Computed values

lautite (CuAsS), (010) facet, 5.7 Å film | LDA | E_vac − E_VBM 5.1 eV
Li2PtF6 (space group P42/mnm), (001) surface, 4.6 Å film | LDA | E_vac − E_VBM 6.7 eV
(11-20) In4AlP3As2 surface (space group R3m, No. 160), 6.2 Å film | PBEsol | E_vac − E_VBM 5.2 eV
(010) ordered Sn0.5Ge0.5S surface (space group Cm, No. 8), 7.7 Å film | LDA | E_vac − E_VBM 4.8 eV
HgP4 (space group P21/c), (010) surface, 15.6 Å film | PBE0@PBE | E_vac − E_VBM 5.6 eV
(11-20) CuGaAsBr surface (space group R3m, No. 160), 4.1 Å film | PBE+D4 | E_vac − E_VBM 5.3 eV
(001) rock-salt lead telluride surface, 13.1 Å film | r2SCAN | E_vac − E_VBM 4.8 eV [expt.: PbTe (Fm-3m): ionisation energy 5 eV (photoemission threshold)]
(110) chalcopyrite cadmium tin arsenide surface, 6.5 Å film | r2SCAN | E_vac − E_VBM 5.2 eV